DFT results

Mo2Sn2Se5S3 (Pm, No. 6)
functional: rev-vdW-DF2
formation enthalpy: -0.34 eV atom⁻¹

Ba2ZnO3 (C2/c, No. 15)
functional: vdW-DF
formation enthalpy: -2.56 eV atom⁻¹

Pt3AuSb8 (R-3)
functional: r²SCAN
unit-cell parameter a: 9.275 angstrom
lattice constant c: 11.38 angstrom
density ρ: 10.32 g/cm³
average distance from each atom to its closest neighbor: 2.702 angstrom
minimum atomic pair distance r_min: 2.689 angstrom

SnPt3SSe7 (P3m1), neutral Se vacancy (site 5 of 7), 48-atom cell, from the pure elements
functional: r2SCAN+D3(BJ)
formation energy E_f: 2.32 eV

Ag3Al7, (110) film, about 12 Å thick ({551} on the underlying cubic axes), with Sn for the outermost Al
functional: HSE06
E_vac − EF: 4.21 eV

Ti2As (Pnma, No. 62), Ga dopant on an As site (Ga_As), 1 out of 8
functional: HSE06
substitution energy: 2.16 eV

LaRh4Ge2 (P42/mnm, No. 136), neutral missing La atom (v_La), 28 atoms per supercell
functional: optB88-vdW
average DOS within approximately ±0.4 eV of the Fermi level: 0.702 states/eV per atom

Nb3Si5C8 (P3m1), Sb substituting for Si (site 5 of 5), 20% Sb
functional: r²SCAN
average distance from the dopant site to its 4 nearest neighbors: 2.444 angstrom
volume change per atom: 11.89 %